First-principles data

When Al₈Ag₆S₁₅ (331) in F23, No. 196 is calculated with r2SCAN+rVV10 (remark: perhaps lowered by a distortion), the specific surface energy is 0.4 J/m².
When the (111) surface of HfW2O6 in Pnma is calculated with r²SCAN, the specific surface energy is 1.6 J/m².
When NaDyS2 in R-3m is calculated with r2SCAN+rVV10, the cell volume per atom is 22 Å³/atom.
We ran r²SCAN on Al₇Ni₄Se₂ in R3̄m, No. 166 and found that its formation energy from the elements is -0.6 eV per atom.
When IrZrAs in P6₃mc, No. 186 is calculated with r²SCAN, the formation energy from the elements is -1.0 eV per atom.
When AgCs₂ in P3̄m1, No. 164 is calculated with r2SCAN+rVV10, the cell volume per atom is 71 Å³/atom.
When WBa₃N₄ in Pbca, No. 61 is calculated with r²SCAN, the modulus of rigidity is 21 GPa and the Young's modulus of elasticity is 56 GPa.
When MoTiN₂ (001) in Imm2, No. 44 is calculated with r²SCAN, the specific surface energy is 3.0 J/m².